Simulation summary

Calculations on a surface Ga atom (bonded to 3 N, and to O of the adsorbate; 0.1 Å below the adsorbate-free surface's top heavy atom) beside intact adsorbed MeOH on bare GaN(10-10) (coverage 1.01 per nm²) with r²SCAN+rVV10 (remark: at best metastable, as a reacted form is lower) yield a Ga-N bond length (min) of 1.85 angstrom, a maximum Ga–N bond length of 1.92 angstrom and a r(Ga_surf–O_ads) of 2.04 angstrom.
Calculations on S substituted for Mo at the coincidence interface of tetragonal MoSi2(110) and the TiN(001) surface (1 solute per 1.06 nm², 6:12 surface unit cell match, twist angle 1.7°, TiN strain 2.7% and -3.8%) with DFT-r2SCAN (remark: this method missed its lab check; an idealized interface, with no sites tried inside the TiN) yield a Rice-Wang strengthening energy per solute atom (positive = strengthening, negative = embrittling), solute remaining on the TiN surface of -1.08 eV and a ΔW_sep (solute on the TiN fracture surface) of -0.16 J/m2.
Calculations on a H_i-C_B pair in cubic boron nitride (BN) (space group F-43m) (charge +1, spin 1/2, about C3v symmetry, nucleus: N with 4 B at 1.53 to 1.57 Å, 3.69 Å from the atom with the most spin, mean of 3 alike) with r²SCAN on HSE06 geometries (remark: in a test radical the isotropic part was over 25% off the all-electron value) yield an a_iso(¹⁴N) of 3.71 MHz and a ¹⁴N dipolar HFCC A_dip (A∥ = A_iso + 2A_dip) of 0.51 MHz.
With r²SCAN+rVV10, we obtain for a gain peak (mostly the umbrella of CH3 bonded to N) in the infrared difference spectrum (after less before, reacting groups only, field normal to the surface, 20 cm-1 line width) of the step Hf(NMe2)4 → Hf(NMe2)3* + NMe2* on pristine Al(111) slab (simulation cell of 1.1 nm²) (remark: such values missed their lab check in r2SCAN+rVV10; the product may have lower forms) a harmonic wavenumber of 1438 cm⁻¹.
Calculations on a C atom (in C5H5F3O2; bonded to H and 2 C) of reacted trifluoroacetylacetone (enol) (turned into C6H8F3O2 (with CH3 from the slab, on Si)) on α-cristobalite SiO2(101) with OSiMe3 and OH coverages of 2.4 and 2.4 nm⁻² (adsorbate coverage of 0.61 per nm²) with r²SCAN on r²SCAN+rVV10 geometries (remark: one of several forms of this termination; other products may be lower) yield a C Bader charge (ground state) of -0.08 e, a Bader charge of C with the core hole (hole charge included) of -1.22 e and an adsorbate's uptake of Bader electrons in response to core ionisation (overstates the charge transfer) of 0.19.
With G0W0@r²SCAN + r²SCAN+rVV10 relaxation energies, we obtain for the Li_Ge defect in cristobalite-like germanium diselenide (space group I-42d) (remark: a charge may not be stable; not converged with the cell's size; not checked against measurements) a trap level Et − Ev (3+/2+) of 0.39 eV, a trap level Et − Ev (2+/1+) of 0.39 eV, a trap level Et − Ev (1+/0) of 0.85 eV and an acceptor ionization energy (0/1-) of 0.90 eV.
With ωB97M-V/SMD//B3LYP-D4, we obtain for the peracetic-acid oxidation of the Si-C linkage in Si(OH)F2-CH2SiH3, a molecular model of SiC or SiCO, in aqueous solution (multistep oxidation in 1 M etchant with 3 extra explicit solvent waters) (remark: this method missed its lab check; the change with temperature is unreliable; probably too high, as this functional overestimates saddles with a long O-O bond) an effective activation Gibbs energy at 80 °C (maximum rise above the lowest preceding minimum, reactants included) of 134.5 kJ mol⁻¹ and a log10 of the reaction rate per bond in 1/s from the Eyring equation at 80 °C with 1 M etchant of -7.0.
Calculations on Si on La's site next to Si on La's site in hexagonal La2O3 (space group P-3m1) (charge 0, atom: Si with 3 O at 1.72 to 1.81 Å and 1 La at 3.23 Å, part of the defect) with PBEsol ΔSCF on r²SCAN geometries (remark: such values missed their lab check; the frozen core may make Si's shifts 10 to 20% too large) yield a Si 2p binding energy minus that of silicon substituting for lanthanum in charge state +1 of -1.38 eV.
Calculations on the reactant complex of the gas-phase oxidative addition Ru(dmbd)(CO)2 + HF → RuH(dmbd)F(CO)2 (singlet; dmbd: 2,3-dimethylbutadiene) with ωB97M-V//ωB97X-D3(BJ) (remark: not checked against measurements) yield an enthalpy relative to the separated reactants at 298 K of -28.0 kJ mol⁻¹.
Calculations on one Ar atom in a-CaMgSi2O6 (at one cell's bottleneck, in a ring of 2 Ca, 3 Si and 5 O atoms, centred 1.09 Å from the nearest atom of the undisturbed glass, closest contact Ar to O 2.67 Å, at the transition state) with r²SCAN+rVV10 (remark: a learned potential made the glass; bonds of the glass change; a lower path may be missing) yield a highest harmonic frequency from the guest-only partial Hessian of 240 cm⁻¹ and a 2nd highest harmonic frequency from the guest-only partial Hessian of 210 cm⁻¹.
With ωB97M-V//r²SCAN+rVV10, we obtain for EtOH adsorbed on fluorinated α-Al2O3(0001), with 5.1 terminal F and 5.1 bridging F per nm² (0.73 intact molecules per nm²) (remark: not checked against measurements; a bond of the surface opens) an Ead (negative values indicate attraction to the surface) of -1.68 eV.
With LAK + Landauer transport, we obtain for Ru at the Σ9 (111)/(-1-15)[1-10] asymmetric tilt grain boundary in fcc Cu (substitutional at Cu site, 1.0 solute atoms/nm²) (remark: the same calculation in r2SCAN missed its lab check on pure metals' clean boundaries; a lower structure may exist; may not be converged) an added area-specific resistance vs. the undoped boundary of 0.134 fΩ m², an AR of 0.279 fΩ m², an average probability that an electron coming from the (111) grain is reflected of 23.5 %, an average probability that an electron coming from the (-1-15) grain is reflected of 24.2 % and a specific Landauer conductance (per unit area) of 0.8535 ×10¹⁵ S/m².